initially clean TiN(100) with 5.6 O atoms added per nm², recoil ejection of TiO2 from the surface, TiO$_{2}$ (bridging ligands included) given a 16.89 eV kick normal to and out of the surface, 2 Ti-N and 2 O-Ti bonds to the surface, Ti lying 1.04 Å below the top atom, 0.71 nm² lateral cell, 0 K, one MD run; r²SCAN molecular dynamics; F$_{restoring}$ on TiO$_{2}$ at t = 92.36 fs: 1.79 eV/Å; F$_{restoring}$ on TiO$_{2}$ at t = 117.52 fs: 0.49 eV/Å